{"compound": "Sc-Zr-Au-Ga compound ScZrAu₂Ga₂", "space_group": "#187", "method": "r²SCAN", "⟨V_Bader⟩(Sc) [Å³]": 11.4, "⟨V_Bader⟩(Zr) [Å³]": 14.7, "⟨V_Bader⟩(Au) [Å³]": 24.8, "⟨V_Bader⟩(Ga) [Å³]": 17.2}
{"compound": "strontium palladium silicide SrPd₅Si₂", "space_group": "#71", "method": "r²SCAN", "hyperbolic spectral bandwidth Δ(ħω) [eV]": 0.00, "interband ε_2 averaged over 800–2500 nm": 35}
{"compound": "magnesium nickel boride MgNi₃B₂", "space_group": "#181", "method": "r²SCAN", "distance between nearest boron atoms [Å]": 1.90, "nearest-neighbour bond length d(Ni–B) [Å]": 1.99, "nearest-neighbour bond length d(Mg–B) [Å]": 2.60}
{"compound": "lanthanum silver gold nitride La₄AgAuN", "space_group": "#63", "method": "r²SCAN", "volume [Å³/atom]": 27.8}
{"compound": "strontium lanthanum vanadium oxide SrLaVO₄", "space_group": "#9", "method": "r2SCAN+U", "m_h* at 2° from [101] [mₑ]": 2.0, "m_h* at 2° from [101̄] [mₑ]": 3.6, "hole effective mass along the b axis [mₑ]": 34}
{"compound": "Ca-Sc-Mg-Au compound CaScMg₂Au₄", "space_group": "#166", "method": "r²SCAN", "imaginary dielectric function ε_2 (interband only) at 3 eV": 6.7, "imaginary dielectric function ε_2 (interband only) at 5 eV": 5.3}
{"compound": "Ag-Au-Ga compound Ag₃Au₆Ga", "space_group": "#11", "method": "r²SCAN", "⟨V_Bader⟩(Ag) [Å³]": 15.9, "⟨V_Bader⟩(Au) [Å³]": 18.9, "⟨V_Bader⟩(Ga) [Å³]": 12.3}
{"compound": "MgSb₂Te₄", "space_group": "#166", "method": "r2SCAN+rVV10", "modulus of elasticity in shear [GPa]": 19.5, "elastic modulus (E) [GPa]": 49.0, "Poisson's ratio": 0.25, "volumetric mass density [g cm⁻³]": 5.92, "K [GPa]": 31.0, "universal anisotropy factor A_U": 0.90}
{"compound": "La2CeYN4", "space_group": "P2/m", "method": "r²SCAN", "⟨V_Bader⟩(La) [Å³]": 19.8, "⟨V_Bader⟩(Ce) [Å³]": 17.3, "⟨V_Bader⟩(Y) [Å³]": 13.7, "⟨V_Bader⟩(N) [Å³]": 15.9}
{"compound": "silver uranium selenide Ag₂USe₃", "space_group": "#11", "method": "r2SCAN+rVV10", "heat of formation [eV atom⁻¹]": -0.79}
{"compound": "barium yttrium manganese oxide BaYMn₂O₅", "space_group": "#123", "method": "r²SCAN", "Neel temperature [K]": 474, "highest magnon speed [km/s]": 28}
{"compound": "rubidium zinc titanium sulfide Rb₂ZnTiS₄", "space_group": "#70", "method": "r2SCAN+rVV10", "heat of formation [eV atom⁻¹]": -1.45}
{"compound": "Zr-Ru compound Zr₂Ru", "space_group": "#123", "method": "r²SCAN", "number of 4d electrons per zirconium atom in filled states": 3.0, "centre of gravity of the occupied Zr 4d states with respect to the Fermi energy [eV]": -1.93, "number of 4d electrons per ruthenium atom in filled states": 7.4, "centre of gravity of the occupied Ru 4d states with respect to the Fermi energy [eV]": -2.64}
{"compound": "La₂Mn₂O₃Se₂", "space_group": "#139", "method": "r²SCAN", "nearest-neighbour bond length d(Mn–O) [Å]": 2.05, "nearest-neighbour bond length d(La–O) [Å]": 2.39, "nearest-neighbour bond length d(Mn–Se) [Å]": 2.80}
{"compound": "cerium chromium zirconium oxide CeCrZrO₆", "space_group": "#102", "method": "HSE06", "computed E_g^dir [eV]": 1.97}
{"compound": "Y2AlTe", "space_group": "Cmcm", "method": "r2SCAN+rVV10", "partial DOS of Y 4d states at E_F per eV and Y atom": 0.94, "partial DOS of Al 3p states at E_F per eV and Al atom": 0.30, "partial DOS of Te 5s states at E_F per eV and Te atom": 0.005, "partial DOS of Te 5p states at E_F per eV and Te atom": 0.091}